Calculated properties

YLaO₂ (112̄0) surface (R3̄m, no. 166), 13.4 Å film
functional: DFT (r2SCAN)
calculated band gap: 0.00 eV

Ca2PdZn4Si3 (P-4m2), Au substituting for Zn (site 3 of 3), 1 in 12
functional: PET-OMat-S (machine-learned potential)
substitution energy: -0.44 eV

In₈Mg₄Ba (C2/m, no. 12), neutral indium vacancy (site 1 of 4), 26-atom cell, from the pure elements
functional: MACE-MPA-0 (machine-learned potential)
formation enthalpy: 0.68 eV

ordered PbHf₀.₅Zr₂.₅O₇ (Pm, no. 6)
functional: LAK
remark: doubtful: it includes the strain energy of another functional's geometry
formation energy: -3.38 eV per atom

ZrCrCN (R3m, no. 160)
functional: PBEsol+DMFT
remark: not the ground state
calculated band gap: 0.00 eV

Ag3Br2Cl2 (P-1)
functional: DFT (r2SCAN)
density of states within about 0.2 eV of the Fermi energy: 0.297 states/eV per atom

Mo4C3Si (Pmm2), In substituting for Si, 1 in 4
functional: hybrid DFT (HSE06)
density of states within about 0.4 eV of the Fermi energy: 0.280 states/eV per atom

Sc₂SiTe (R3̄m, no. 166)
functional: DFT-PBEsol
elastic stiffness coefficient c13: 55.60 GPa
elastic stiffness coefficient c33: 115.8 GPa
elastic stiffness coefficient c44: 59.56 GPa
VRH Poisson's ratio: 0.270
longitudinal sound velocity vl (polycrystalline): 5.270 km s⁻¹
speed of sound (shear waves, polycrystal): 2.958 km s⁻¹

CdSb2 (I4122), Si substituting for Sb, 1 in 16
functional: GAM
calculated E_LUMO − E_HOMO: 0.000 eV

InGaAl4P2Sb4 (Cm)
functional: r2SCAN+D3(BJ)-ATM+SOC
formation energy: -0.32 eV per atom

YIr2O6 (P-31m), (11-20) surface, 5.2 Å film
functional: HSE12s
remark: not the ground state; doubtful: this k-mesh is coarse for a metal
E_vac − E_VBM: 6.24 eV

Ni₃TlO₆ (010) surface (C2/m, no. 12), 16.9 Å film
functional: DFT-PBEsol
remark: doubtful
specific surface energy: 1.08 J m⁻²

ordered Sn₀.₂₅Ge₀.₇₅ (P1̄, no. 2), indium replacing tin (next to 2 Ge and 2 Sn), 1 in 8
functional: DFT (r2SCAN)
substitution energy: 0.03 eV

NbSmNaKO₅ (100) surface (P4/nmm, no. 129), 8.5 Å film
functional: DFT-PBEsol
magnetic moment per atom: 0.56 μB per atom

Zn₈Ta (100) surface (I4/mmm, no. 139), 8.2 Å film
functional: hybrid DFT (HSE06)
density of states within about 0.2 eV of the Fermi energy: 0.359 states/eV per atom

ZnMgSr, (001) surface slab, about 8 Å thick (on the ordered crystal's own axes), with Ba for the outermost Sr
functional: LDA+U+SOC
work function: 2.25 eV